Q: What does PBEsol on HSE06 geometries give for Li on Al's site in wurtzite AlN (space group P63mc) (charge -1, spin 1/2, about C3v symmetry, nucleus: Al with 4 N at 1.82 to 1.92 Å, 3.77 Å from the atom with the most spin, mean of 6 alike) (remark: the isotropic part lacks core polarization)?
A: The isotropic ²⁷Al HFCC is -2.73 MHz and the ²⁷Al anisotropic hyperfine constant b (A∥ = a + 2b) is 0.25 MHz.

Task: estimate the DD-PBE0 on HSE06 geometries result for the complex formed by Al-site Mg and Al-site Hf in α-Al2O3 (space group R-3c, No. 167) (charge +1, spin 1/2, about C1 symmetry, nucleus: Al with 6 O at 1.81 to 2.00 Å, 1.84 Å from the atom with the most spin) (remark: the isotropic part lacks core polarization).
Answer: isotropic ²⁷Al HFCC -30.3 MHz and ²⁷Al anisotropic hyperfine constant b (A∥ = a + 2b) 1.01 MHz